DFT results

At the MEAM (force field) level, Mn$_{5}$Fe [No. 8] (-0.8% (100) biaxial strain) shows a strain energy E$_{s}$ of 0.756 meV per atom and a mean in-plane stress (negative in compression) of -1.279 GPa. According to MACE-MPA-0 (machine-learned potential), CaIn2S4 [I422] has a C$_{11}$ of 38.26 GPa, a C$_{12}$ of 42.04 GPa, a C$_{13}$ of 16.19 GPa, a C$_{33}$ of 111.4 GPa and a C$_{44}$ of 11.80 GPa. According to SevenNet-0 (machine-learned potential), Hg$_{2}$Cd$_{5}$S$_{7}$ [No. 119] has a heat of formation of -0.49 eV atom⁻¹. At the SevenNet-0 (machine-learned potential) level, Sc$_{2}$CoAgAl$_{4}$ [No. 38] shows a minimum optical phonon frequency ω$_{min}$ at the Γ point (imaginary modes negative) of 62.86 cm⁻¹. At the optB86b-vdW level, Rb$_{2}$CsNbO$_{4}$ [No. 39] (remark: doubtful: it includes the strain energy of another functional's geometry) shows a configurational energy (I$\bar{4}$2m ordering taken as zero) of 17.33 meV per atom. At the r²SCAN+rVV10 level, Sr$_{2}$MnBr$_{6}$ [No. 148] shows a total magnetic moment per atom of 0.56 Bohr magnetons per atom. At the r²SCAN level, scheelite-type strontium tungstate (+3% strain along the [110] axis, no transverse cell relaxation) shows an electron effective mass m* of 2.86 mₑ. At the LDA level, SbS$_{2}$ [No. 12] (initialized in the C2 phase) (remark: doubtful: it includes the strain energy of another functional's geometry) shows a heat of formation of -0.32 eV atom⁻¹. At the PBE0 level, Y$_{4}$GaInN$_{6}$ [No. 12] shows a calculated band gap E$_{g}$ of 2.95 eV. According to SCAN+rVV10, Ca2CdH6 [I4/mmm] has a heat of formation of -0.33 eV atom⁻¹. At the rVV10 level, C$_{2}$H$_{6}$Zn [No. 14] shows a calculated smallest direct gap of 4.292 eV. According to PET-MAD-S 1.6 (machine-learned potential), BeHgGe$_{2}$P$_{4}$ [No. 39] has a G$_{VRH}$ of 44.52 GPa, an E$_{Hill}$ of 111.8 GPa, a highest zone-center phonon frequency of the computed cell of 565.3 cm⁻¹, a configurational energy (I$\bar{4}$ ordering taken as zero) of 27.36 meV per atom, an isotropic Poisson ratio (VRH) of 0.256 and a longitudinal wave velocity of the polycrystalline aggregate of 5.217 km/s. At the r²SCAN level, Ge4SSeTe2 [P-4m2] shows an electronic DOS in a window of about ±0.2 eV centered on the Fermi energy of 0.281 states/eV per atom. According to r²SCAN+rVV10, titanium diselenide [No. 186] (-1.6% (0001) biaxial strain) has an electronic DOS in a window of about ±0.2 eV centered on the Fermi energy of 0.277 states/eV per atom. According to GGA-PBEsol, Al$_{5}$GaSb$_{5}$As [No. 1] has an electron effective mass m* of 0.16 mₑ. At the rVV10 level, Nb2SSeTe2 [P3m1, #156] (biaxial ε∥ = +0.5%, (0001) plane) shows an electronic DOS in a window of about ±0.4 eV centered on the Fermi energy of 0.783 states/eV per atom, a strain energy E$_{s}$ of 0.598 meV per atom and a mean in-plane stress (negative in compression) of 0.720 GPa.